Calculated properties

With DD-PBE0 on HSE06 geometries, we obtain for the fluorine–vacancy complex (F_O–Vac_O) in A-La2O3 (charge -3, spin 1, on the O site with 6 La at a mean 2.73 Å and the O site with 4 La at a mean 2.39 Å, about C1 symmetry, nucleus: La with 6 O at 2.31 to 2.72 Å and 1 F at 2.95 Å, 3.83 Å from the atom with the most spin) (remark: hardly checked against measurements for such a metal; the ground state is unsure; the orbital term is left out, and may be large; the isotropic part lacks core polarization) an isotropic ¹³⁹La hyperfine coupling a of 114 MHz and an axial ¹³⁹La hyperfine coupling b (A∥ = a + 2b) of 12.6 MHz.